Simulation summary

K4Pu3HfTe8 (R-3m) by r2SCAN+rVV10 -> DOS at EF with SOC 0.92 per eV per atom
CrS2 (R3m) by r2SCAN+rVV10 -> bulk modulus B 41 GPa
Y3Ag4AsS8 (R-3m) by r2SCAN meta-GGA -> shear modulus of elasticity 17.2 GPa, Young's modulus E 47.8 GPa, Poisson's ratio (μ) 0.39, calculated density 5.12 g/cm^3, bulk modulus under hydrostatic loading 69.3 GPa, universal anisotropy index A^U 4.6
ScTiAg (Cmcm) by r2SCAN meta-GGA -> avg. Bader charge (Sc) 1.35 e, avg. Bader charge (Ti) -0.06 e, avg. Bader charge (Ag) -1.30 e
GaC3NH12 (R3m) by r2SCAN+rVV10 -> electron effective mass m* 2.30 m0
Cs2Rb3F5 (C2/m) by r2SCAN shifted to the HSE06 gap -> lowest photon energy with direct absorption coefficient α_dir ≥ 1 μm⁻¹ 7.36 eV, calculated absorption threshold measured from the band-gap energy 0.19 eV, lowest photon energy with direct absorption coefficient α_dir ≥ 10 μm⁻¹ 8.80 eV, absorption coefficient at 589 nm from direct transitions 0.00 per μm, photovoltaic efficiency limit of a 0.5 μm film from direct optical transitions 0.0 %
BaSe2O5 (P21/c) by r2SCAN shifted to the HSE06 gap -> lowest photon energy with direct absorption coefficient α_dir ≥ 1 μm⁻¹ 4.94 eV, calculated absorption threshold measured from the band-gap energy 0.02 eV, lowest photon energy with direct absorption coefficient α_dir ≥ 10 μm⁻¹ 5.18 eV, absorption coefficient at 589 nm from direct transitions 0.00 per μm, photovoltaic efficiency limit of a 0.5 μm film from direct optical transitions 0.0 %
Rb3LiCu2F9 (P-3m1) by r2SCAN meta-GGA -> enthalpy of formation -2.51 eV/atom
ScCuAuIn (F-43m) by r2SCAN meta-GGA -> ε″ (interband, 3 eV) 11, ε″ (interband, 5 eV) 9.3
Li5AtCl4 (P3m1) by r2SCAN shifted to the HSE06 gap -> zero-frequency electronic refractive index 1.70, ε∞ 2.88, index of refraction n for 589 nm light 1.73, Δn (long-wavelength limit) 0.004, 589 nm birefringence 0.003, Abbe number Vd 32
AgGaAl4 (P2/c) by r2SCAN meta-GGA -> CIE 1976 lightness 95, a* 0.00, b* coordinate in CIELAB colour space 0.00, colour coordinate C* (CIELAB) 0.00
Ba3Fe2PtO9 (P63mc) by r2SCAN+U -> size of the spin moment per platinum atom with spin-orbit interaction included 0.16 μB
Sr2MgSbO6 (R-3) by r2SCAN meta-GGA -> ε″ (interband, 3 eV) 0.03, ε″ (interband, 5 eV) 0.12
CaAu4Si2 (Cmmm) by r2SCAN meta-GGA -> CIE 1976 lightness 75, a* 7, b* coordinate in CIELAB colour space -1, colour coordinate C* (CIELAB) 7
Fe2CoRh (P4/mmm) by r2SCAN meta-GGA -> zz component of the Fe electric-field-gradient tensor in its principal axis system 1.13 ×10²¹ V/m², EFG asymmetry parameter η at the Fe site 0.96, zz component of the Co electric-field-gradient tensor in its principal axis system 0.50 ×10²¹ V/m², EFG asymmetry parameter η at the Co site 0.00, abs(CQ) for Co 5.04 MHz, Co NQR frequency ν_NQR (highest line) 1.08 MHz
KFeRhSe3 (P-1) by r2SCAN meta-GGA -> magnetization M 0.00 μB per atom